Calculated properties

| Compound | Symmetry | Method | net spin moment [μ_B/atom] |
|---|---|---|---|
| Mn3NaO6 | Cmcm, #63 | r2SCAN+U+rVV10 | 0.00 |